## PtNa2H6 (space group Fm-3m), Pt_Na
r²SCAN with HSE06 band edges results
(−1/−2) level relative to the valence band maximum: 4.38 eV
(−1/−2) level's depth below the conduction band minimum: 0.22 eV

## monoclinic HfO2, S_O-N_O
hybrid DFT (HSE06) results
remark: the host may rearrange around N_O–S_O(+3); a level of N_O–S_O may be missing
metastable (+4/+3) level relative to the valence band maximum: 1.24 eV
metastable (+4/+3) level's depth below the conduction band minimum: 4.45 eV
metastable (+3/+2) level relative to the valence band maximum: 1.89 eV
metastable (+3/+2) level's depth below the conduction band minimum: 3.79 eV